Computed values

MS0 gives SrCaCdAsSb (Cmc21) (+2% strain along [100], no Poisson relaxation) a calculated Eg of 0.83 eV.
r2SCAN+SOC predicts that MoRu7 (Cmm2) has an average volume per atom of 13.7 A^3/atom.
DFT-HSE06 gives Hf8Al3Pb (P422) an average volume per atom of 21.1 A^3/atom.
r2SCAN+SOC predicts that TaMoRuPt (Pmmm) has a DOS within ~0.2 eV of EF of 0.694 states/eV per atom and an avg. Fermi velocity vF of 5.743 10⁵ m/s.
PBEsol+SOC predicts that RhCu2 (C2/m) has a DOS within ~0.2 eV of EF of 1.243 states/eV per atom.
PBEsol+D3(BJ) predicts that HgZn3SeTe3 (P3m1) has an average volume per atom of 27.0 A^3/atom.
DFT-r2SCAN gives GdIr2Ga2 (I4/mmm) (-2% uniaxial deformation along [001]) an average volume per atom of 17.8 A^3/atom.
DFT-r2SCAN predicts that CuAg2SnSe4 (I-4) has an average volume per atom of 25.5 A^3/atom.
rVV10 predicts that Ge4F4IBr3 (Cm) has a calculated Eg of 2.47 eV.
PET-OMat-S+D3(BJ) (machine-learned potential) predicts that CH4 (I-43m) (at 2 GPa) has a lowest q = 0 optical phonon frequency ν_opt (minus sign if imaginary) of 234.3 cm-1.
DFT-HSE06 predicts that WIr5 (Cmmm) has a DOS within ~0.2 eV of EF of 0.438 states/eV per atom, a GH of 243.2 GPa, a Young's modulus (Voigt–Reuss–Hill average) of 603.2 GPa, an isotropic Poisson ratio (VRH) of 0.240, an aggregate compressional wave velocity VP of 5.651 km/s and a vt (polycrystal) of 3.306 km/s.
DFT-PBEsol predicts that CaCd2Al2Se6 (P1) has a vt (polycrystal) of 1.589 km/s and a Debye temperature (elastic) of 174.8 K.